PBE+U predicts that CoSn2P2O10 (P21/c) has a magnetic moment of 0.2 μB per atom.